When CsCl-type YTl (after r2SCAN structural relaxation) is calculated with r2SCAN + SOC + Boltzmann transport with a constant relaxation time (remark: the same calculation in r2SCAN missed its lab check on Hall coefficients for a constant mean free path), the weak-field ordinary Hall coefficient at 295 K is -9.85 ×10⁻¹⁰ m³/C.

When cubic perovskite ScRh₃B (after r2SCAN structural relaxation) is calculated with PBEsol + Boltzmann transport with a constant relaxation time (remark: the same calculation in r2SCAN missed its lab check on Hall coefficients for a constant mean free path), the weak-field ordinary Hall coefficient at 295 K is 2.56 ×10⁻¹⁰ m³/C.